Formula  Case  Method  Remark  Result
La occupying one Zr site in a stack of orthorhombic-phase Hf0.5Zr0.5O2 between (111)-oriented TiN electrodes  z = 2.5 Å from the electrode's outer plane, interface 1, 6 O coordination, 6.3×10¹³ cm⁻²  HSE  one site in one model; run without spin; a hybrid's energy for a metal is a doubtful reference; not checked against measurements  E_form at the electrode E_F vs. dhcp La and hcp Zr -1.00 eV
Ti vacancy in a stack of monoclinic HfO2(010) between TiN(001) electrodes with 3.7 more O per nm²  N = 9.4×10¹³ cm⁻², inside the electrode at 4.2 Å from interface 1, first shell of 6 N  HSE  one site in one model; a hybrid's energy for a metal is a doubtful reference; not checked against measurements  formation energy at the electrode's Fermi level (against hcp Ti) 2.81 eV